Calculated properties

Task: estimate the r2SCAN meta-GGA result for InWO$_{4}$ (Pnma).
Answer: shear modulus 22 GPa and Young's modulus (Y) 49 GPa

Task: estimate the r2SCAN meta-GGA result for Y$_{3}$RhO (Pnma).
Answer: shear modulus 36 GPa and Young's modulus (Y) 96 GPa

Q: What does r2SCAN meta-GGA give for Re$_{2}$OsC (P$\bar{6}$m2)?
A: The shear modulus is 272 GPa and the Young's modulus (Y) is 672 GPa.

Q: What does r2SCAN meta-GGA give for LiCuBe$_{4}$ (F$\bar{4}$3m)?
A: The shear modulus is 120 GPa and the Young's modulus (Y) is 261 GPa.